Simulation summary

compound & system & method & remark & stable charge state q at E$_{F}$ = E$_{V}$ (4H-SiC) [e] & stable defect charge in the n-type limit (E$_{F}$ = E$_{CBM}$) of 4H-SiC [e] \\
\hline
trivalent carbon defect bonded to three silicon atoms near the interface of SiO$_{2}$ on the polar faces of 4H-SiC & 0.9 Å into the 4H-SiC from interface 2, the C face, (000-1), of 4H-SiC against SiO2 & TASK & one site in one model; shallow levels aren't counted & 0.00 & -1 \\